O vacancy with added NH near the a-HfO2/a-In2O3 interface, 5.4 angstroms inside the HfO2 (amorphous) from interface 1 by HSE06 (remark: one site in one model; a metastable level; the passivant doesn't stay bonded at the defect; includes a wider rearrangement of the stack; this method missed its lab check) => (+4/+3) charge transition level above the VBM of amorphous In2O3 1.42 eV